DFT results

## 4H-SiC (P63mc), Hf on C's site, 4H polytype, hexagonal (h) C site, neutral, Hf relaxed off the site, like an interstitial beside a vacancy, averaged over directions
r²SCAN + T-matrix and Boltzmann transport results
remark: this method missed its lab check; rough, as it's largely extrapolated to long waves
lattice part of the thermal conductivity at 300 K with 1 × 10²¹ defects per cm³: 27.9 W/mK